First-principles data

Ag3MgF6 in P21/c / r²SCAN / formation energy from the elements -1.99 eV per atom
silver beryllium tin sulfide Ag2BeSnS4 in #82 / r²SCAN+rVV10 / formation energy from the elements -0.54 eV per atom
lithium lanthanum selenide LiLa3Se4 in #221 / r²SCAN+rVV10 / formation energy from the elements -2.13 eV per atom
DyAl3(BO3)4 in R32 / r²SCAN / formation energy from the elements -3.09 eV per atom
CuC3N3H5SBr in #14 / r²SCAN+rVV10 / formation energy from the elements -0.12 eV per atom
LaMnInO5 in Pbam / r²SCAN+U / formation energy from the elements -2.55 eV per atom
strontium zinc oxide SrZn2O3 in #31 / r²SCAN / formation energy from the elements -2.02 eV per atom
Zn2SiSe4 in #82 / r²SCAN / formation energy from the elements -0.69 eV per atom
PrCdPO in R-3m / r²SCAN+rVV10 / formation energy from the elements -1.91 eV per atom
vanadium indium carbide V10In6C in #162 / r²SCAN / formation energy from the elements 0.05 eV per atom
RbO3 in P21/c / HSEsol / formation energy from the elements -0.60 eV per atom
scandium aluminum nitride Sc3AlN2 in #194 / r²SCAN / formation energy from the elements -1.57 eV per atom
Cd2V2O7 in C2/m / HSE06 / formation energy from the elements -2.04 eV per atom
scandium indium sulfide Sc3InS6 in #141 / r²SCAN / formation energy from the elements -1.83 eV per atom
yttrium tantalum cobalt boride YTaCo4B4 in #123 / PBEsol / formation energy from the elements -0.59 eV per atom
intermetallic Ca4Cd3Pb in #139 / r²SCAN / formation energy from the elements -0.48 eV per atom